First-principles data

Q: What does BLYP+SOC give for L12 PtNi₃ (Pm3̄m) (no spin)?
A: The density of states within about 0.4 eV of the Fermi level is 1.942 states/eV per atom.